Formula	Symmetry	System	Theory	Remark	Result
layered hexagonal AlN alloyed with Zn and Ge (16.7% and 16.7% of the cation sublattice, respectively), flat layers imposed	-	cell and ions relaxed to zero stress, single Al32Zn8Ge8N48 SQS cell	r²SCAN+rVV10	the same calculation in HSE06 missed its lab check	calculated energy band gap (counting any defect levels) 1.5 eV
CuCl2(s)	C2/m	etch reaction CuCl2(s) + 2 Hacnac(g) → Cu(acnac)2(g) + 2 HCl(g) (acnac = 4-iminopent-2-en-2-olate)	r²SCAN+rVV10	-	net reaction energy per atom removed 1.45 eV
3C-silicon carbide	F-43m	pair made of substitutional phosphorus on the silicon site and hydrogen at an interstitial site, 3C polytype, charge +1, spin 1/2, about C3v symmetry, nucleus: P with 1 H at 1.72 Å and 3 C at 1.77 Å, part of the defect and with the most spin	HSE	this charge is never the stable one; the isotropic part lacks core polarization	isotropic component of the phosphorus-31 hyperfine tensor 364 MHz; ³¹P dipolar HFC A_dip (A∥ = A_iso + 2A_dip) 183 MHz
α-Al2O3	R-3c	Mo on Al's site, charge -1, spin 1, about C3 symmetry, nucleus: Al with 6 O at 1.80 to 2.00 Å, 3.29 Å from the atom with the most spin, mean of 3 alike	r²SCAN on HSE06 geometries	the isotropic part lacks core polarization	²⁷Al isotropic hyperfine coupling constant 7.12 MHz; ²⁷Al anisotropic hyperfine constant b (A∥ = a + 2b) 0.63 MHz
Si–Ge bond-breaking reaction in the etching of SiGe by aqueous OH⁻ with N(CH3)4⁺, modeled by the Si(OH)3-GeH3 cluster	-	3 additional explicit water molecules, 1 M preassociated etchant, associative pathway	ωB97M-V/SMD//B3LYP-D4	this method missed its lab check	product-complex free energy at 25 °C, referenced to the free reactants -114.6 kJ/mol
wurtzite CdSe	P63mc	vanadium (V, which isn't a vacancy) on Cd's site	r²SCAN+rVV10 with HSE06 band edges	spin-orbit coupling matters here, and is left out; less sure for a partly filled d or f shell; this method missed its lab check	(1+/0) level relative to the valence band maximum 1.43 eV; (1+/0) level's depth below the conduction band minimum 0.16 eV
bare rutile GeO2(110)	-	ordered monolayer of the amine C18H39N (R-NH2 → RNH2*, R = octadecyl), 2.8 molecules per nm², 1 per cell	rev-vdW-DF2	sensitive to the slab's thickness	count of tail torsion angles in the gauche state 0 per cell; mean number of adsorbate–substrate bonds 1 per molecule; N(molecule)–Ge(surface) bond length 2.10 Å
bare Cu(111)	-	C atom (bonded to 3 H and N; one of 4 alike) of intact adsorbed SiH2(NMe2)2, coverage 1.14 per nm²	r²SCAN ΔSCF on r²SCAN+rVV10 geometries	not checked against measurements	initial-state part of the C 1s shift (relative to C bonded to 3 H and N in gaseous SiH2(NMe2)2, after adding the adsorbate-free surface's work function) 1.32 eV
B1 magnesium oxide	-	substitutional rhenium on the magnesium site, spin-polarized, total moment 1 μB at charge state 0 and 0 μB at charge state -1	HSE	-	(0/1−) level relative to the valence band maximum 5.51 eV; (0/1−) level's depth below the conduction band minimum 1.03 eV
wurtzite CdS (P63mc) with In on 2.78% of the Cd sites (5.5×10²⁰ cm⁻³)	-	periodic array of neutral dopants, at the undoped r2SCAN+rVV10 lattice, no spin-orbit coupling	LAK on r²SCAN geometries	the same calculation in HSE06 missed its lab check	calculated shift in band-gap energy when the undoped host is given as many electrons, balanced by a uniform positive background charge 0.000 eV; blue shift of the absorption edge of the undoped host at the same electron concentration in jellium 1.026 eV; conductivity effective mass of the undoped host with an equal electron concentration in jellium 0.382 m₀; unscreened plasma energy ħω_p of the undoped host at the same electron density in jellium 1.41 eV
a Si dangling bond (backed by three C) with B in place of the Si near the interface of SiO2 on the polar faces of 4H-SiC (model 3)	-	0.7 Å into the 4H-SiC from interface 1, the Si face, (0001), of 4H-SiC against SiO2	HSE	one site in one model; this method missed its lab check	defect level (0/-1) above E_V of 4H-SiC 3.13 eV
TaN(001)/a-HfO2/TaN(001) stack with 4.8 extra O atoms per nm²	-	Ta atom (bonded to 5 N at 2.17 to 2.27 Å and 1 Ta at 2.85 Å; 2.1 Å from the defect's centre; 4.5 Å into the electrode from the electrode's other outer plane) at an N vacancy (4.4 Å into the electrode from the electrode's outer plane) in a stack	r²SCAN ΔSCF	atoms' shifts narrowly missed their lab check; one small model of the interface; the stack has a lower, rebuilt form	Ta 4f CLS vs. the same atom with the defect absent -0.57 eV
oxygen interstitial near the heterointerface of an amorphous SiO2 film on amorphous InGaZnO4	-	1.2 Å into the amorphous InGaZnO4 from interface 1, bonded to 1 In + 1 O at charge +2, bonded to 2 Ga + 1 In at charge -2	HISS	one site in one model; the defect moves or rebonds away from this site; the same calculation in HSE06 missed its lab check	E_t − E_v (+1/0), a-InGaZnO4 1.58 eV
gas-phase protolysis Pt(CH3)(cod)I + HI → Pt(cod)I2 + CH4	-	cod: 1,5-cyclooctadiene	transition-state theory with Eckart tunneling on PBE0-D3(BJ)//ωB97X-D3(BJ)	the same calculation in ωB97M-V missed its lab check on rates	log10(k_∞/cm³ molecule⁻¹ s⁻¹) at 100 °C -19.8; log10(k_∞/cm³ molecule⁻¹ s⁻¹) at 200 °C -18.7; log10(k_∞/cm³ molecule⁻¹ s⁻¹) at 300 °C -17.9; log10(k_∞/cm³ molecule⁻¹ s⁻¹) at 400 °C -17.4
zinc blende indium phosphide	F-43m	pair made of substitutional magnesium on the indium site and phosphorus on the indium site, charge -1, C1 symmetry, local vibrational mode: the 2nd highest of 14 found about its light atoms	r²SCAN	further local modes may be missing	harmonic vibrational wavenumber 392 cm^-1; harmonic wavenumber for a supercell of 64 lattice sites with single-k-point sampling 392 cm^-1
H_i in a-Sn-Zn-O (Sn:Zn = 1:2)	-	number of atoms: 154, sample index: 3, Fermi level: CBM, reference: ½H2	HSE	a learned potential made the glass; not checked against measurements	E_form (q = +1, most stable site) -1.00 eV; lowest formation energy over sites at charge -1, considering only hydride configurations at -1 0.58 eV
Cu2Al3	P-3m1	-	PBEsol on rescaled r²SCAN geometries	not checked against measurements	area-normalised bulk conductance in the ballistic limit ([1-100] direction, 300 K) 0.591 ×10¹⁵ S/m²
non-crystalline HfO2 layer over a non-crystalline InGaZnO4 underlayer	-	Ga atom (bonded to 5 O at 1.85 to 2.20 Å; 3.3 Å from the defect's centre; 4.1 Å into the amorphous InGaZnO4 from the interface) at interstitial H (charge +1; 6.8 Å into the amorphous InGaZnO4 from the interface) in a stack	r²SCAN ΔSCF on HSE06 geometries	atoms' shifts narrowly missed their lab check; one small model of the interface	Ga 2p CLS vs. the same atom with the defect absent 0.50 eV
α-cristobalite SiO2(101) with 4.9 single silanols per nm²	-	O atom (in C3H9O4Si; bonded to 2 O) of the adsorbed product of the step O-SiHMe(OEt)* + O3 → O-SiMe(OEt)(OOOH)* (earlier: SiHMe(OEt)2 binds at O-H and loses OEt as EtOH), coverage 0.61 per nm²	r²SCAN ΔSCF on r²SCAN+rVV10 geometries	its lab check passed, but had no case like this; the product may have lower forms; less sure, as electrons probably drifted into a level that the hole pulls down	O 1s core ionization energy (relative to the vacuum level of the surface with no adsorbate, calibrated using one experimental peak) 541.10 eV; O 1s relative binding energy (substrate line set to zero) 3.12 eV; final-state contribution to the O 1s core-level shift relative to the substrate peak -0.29 eV
monoclinic ZrO2	P21/c	Cd on Zr's site, net spin 2 μB at charge +2 and 1 μB at charge +1	HSE	the same atoms are lower as another defect; from an extrapolated curve; such values missed their lab check	structural relaxation energy of the q = +2 state from the atomic positions of the q = +1 state 1.08 eV; electron–phonon coupling strength (Huang–Rhys factor) in charge state +2, from the geometry of charge state +1 30
bare (-111) surface of monoclinic HfO2	-	F atom (bonded to Hf of the surface) of reacted TaF5 (split into F4Ta (on Hf and O) and F (on Hf)), adsorption density 0.76 nm⁻²	r²SCAN on r²SCAN+rVV10 geometries	other products may be lower	net Bader charge of the fluorine atom in the ground state -0.70 e; net Bader charge of the core-ionized fluorine atom, core-hole charge included 0.04 e; Bader electrons gained by the adsorbate upon core-hole creation (overestimates the charge transfer) 0.23
Hf0.5Zr0.5O2 in the polar orthorhombic Pca2_1 phase	-	Hf16Zr16O64 SQS (one configuration), (101) film strained biaxially by +3%, collective polarization reversal with role reversal of polar and spacer layers	r²SCAN	not checked against measurements	half the switched polarization along c 38.6 μC/cm²
GaN(0001) with 75% OH and 25% H2O on the top-layer Ga sites	-	C atom (in C5H16NSi, which has no bond to the surface; bonded to 3 H and Si; C-Si 1.85 Å; one of 2 alike) of reacted SiMe3(NMe2) (turned into C5H16NSi (with H from the slab, with no bond to the surface)), adsorption density 0.95 nm⁻²	HSE06 ΔSCF on r²SCAN+rVV10 geometries	not checked against measurements; the slab has an unscreened polarization field; the surface is metastable, as it has a lower form; other products may be lower	binding-energy offset of the C 1s XPS peak from that of C bonded to 3 H and one Si in gas-phase N-(trimethylsilyl)dimethylamine 0.38 eV
Si(111):F with one F on every top-layer Si atom, plus 3.5 adsorbed F per nm²	-	surface unit cell of 1.15 nm²	r²SCAN+rVV10	a rebuilt layer, which a real surface needn't reach; this method missed its lab check on level shifts	shift of the vacuum level from the unmodified surface, relative to the potential deep in the slab -0.29 eV